DFT results

- elementary step HCHO* → HCO* + H* on CH2CHCHCH2-covered Ru(0001) with 2.0 preadsorbed CH2CHCHCH2 per nm², slab cell with a surface area of 1.02 nm²: RPBE//rev-vdW-DF2 (remark: any barrier to entering the layer is left out) energy of the transition state relative to the gas-phase reactant -0.32 eV
- reaction Ir(MeCp)(chd)* → Ir(cyclo[C(CH2)CHCHCHCH])(chd)* + H* on Ir(100), chd: 1,3-cyclohexadiene: rev-vdW-DF2 (remark: this method missed its lab check) energy of the transition state relative to the gas-phase reactant -3.84 eV